Simulation summary

We ran r2SCAN on orthorhombic La2Pt9Ga16 (#71) and found that its average net Bader charge per La atom is 1.63 e, its average net Bader charge per Pt atom is -1.35 e and its average net Bader charge per Ga atom is 0.56 e.
When triclinic C21H15NS (#2) is calculated with r²SCAN+rVV10, the average net Bader charge per C atom is 0.01 e, the average net Bader charge per H atom is 0.06 e, the average net Bader charge per N atom is -1.30 e and the average net Bader charge per S atom is 0.25 e.
We ran r2SCAN on W3Pt11 (Amm2) and found that its average net Bader charge per W atom is 1.44 e and its average net Bader charge per Pt atom is -0.39 e.
When tetragonal Sr2RhPdN (#123) is calculated with r2SCAN, the average net Bader charge per Sr atom is 1.39 e, the average net Bader charge per Rh atom is -0.22 e, the average net Bader charge per Pd atom is -1.24 e and the average net Bader charge per N atom is -1.31 e.